yttrium scandium nitride (YSc2N3) in P21/m, neutral yttrium vacancy (V_Y), 24-atom cell | DFT-r2SCAN | avg. 1NN radial relaxation around the defect (+ outward, − inward) 0.125 angstrom | largest displacement of a host atom 0.147 angstrom
SnSi6C in P3m1, neutral antisite carbon on the silicon sublattice (C_Si) (site 2 of 6), 32-atom cell | DFT-r2SCAN | avg. 1NN radial relaxation around the defect (+ outward, − inward) -0.290 angstrom | largest displacement of a host atom 0.334 angstrom
hafnium rhodium phosphide (HfRhP) in P31m, neutral phosphorus vacancy (V_P) (next to 6 Hf and 3 Rh), 27-atom cell | DFT-r2SCAN | avg. 1NN radial relaxation around the defect (+ outward, − inward) -0.028 angstrom | largest displacement of a host atom 0.160 angstrom
ordered BaPt3Sn0.5Ge0.5 in C2/m, neutral barium vacancy (V_Ba), 30-atom cell | DFT-r2SCAN | avg. 1NN radial relaxation around the defect (+ outward, − inward) -0.009 angstrom | largest displacement of a host atom 0.150 angstrom
ordered Ta1.25Nb0.75C in Cm, neutral carbon vacancy (V_C) (next to 3 Nb and 3 Ta), 36-atom cell | DFT-r2SCAN | avg. 1NN radial relaxation around the defect (+ outward, − inward) 0.040 angstrom | largest displacement of a host atom 0.065 angstrom
intermetallic CaPd6Cu6 in C2/m, neutral palladium vacancy (V_Pd) (site 1 of 3), 26-atom cell | DFT-r2SCAN | avg. 1NN radial relaxation around the defect (+ outward, − inward) -0.021 angstrom | largest displacement of a host atom 0.220 angstrom
intermetallic LaAuIn5 in P4/mmm, neutral antisite indium on the lanthanum sublattice (In_La), 28-atom cell | DFT-r2SCAN | avg. 1NN radial relaxation around the defect (+ outward, − inward) -0.050 angstrom | largest displacement of a host atom 0.085 angstrom
intermetallic Sr5Al6 in P-6m2, neutral strontium vacancy (V_Sr) (5-fold site), 33-atom cell | DFT-r2SCAN | avg. 1NN radial relaxation around the defect (+ outward, − inward) -0.019 angstrom | largest displacement of a host atom 0.186 angstrom
Ga2Al5P5As2 in Cm, neutral antisite arsenic on the aluminum sublattice (As_Al) (site 2 of 5), 28-atom cell | DFT-PBEsol | avg. 1NN radial relaxation around the defect (+ outward, − inward) 0.121 angstrom | largest displacement of a host atom 0.132 angstrom
Mg12In3Bi in P4/mmm, neutral Mg vacancy (site 1 of 5), 32-atom cell | DFT-r2SCAN | avg. 1NN radial relaxation around the defect (+ outward, − inward) -0.046 angstrom | largest displacement of a host atom 0.075 angstrom
yttrium gold aluminum silicide (Y3AuAl3Si2) in P31m, neutral silicon vacancy (V_Si), 27-atom cell | DFT-r2SCAN | avg. 1NN radial relaxation around the defect (+ outward, − inward) -0.020 angstrom | largest displacement of a host atom 0.084 angstrom
Mg6YAg4 in P-6m2, neutral Mg vacancy (13-fold site), 33-atom cell | DFT-r2SCAN | avg. 1NN radial relaxation around the defect (+ outward, − inward) -0.071 angstrom | largest displacement of a host atom 0.316 angstrom